{"compound": "HfSnO4", "space_group": "P21/m", "system": "(100) surface, 11.3 Å film", "method": "r2SCAN meta-GGA", "calculated minimum vertical band gap [eV]": 2.737}
{"compound": "GeSi2N4", "space_group": "Pm", "system": "neutral F interstitial, 28-atom cell", "method": "GGA-PBEsol", "maximum atomic displacement in the host lattice [Å]": 0.397}